PBE gives CaP [Fm-3m] a magnetic moment of 0.00 μB/atom.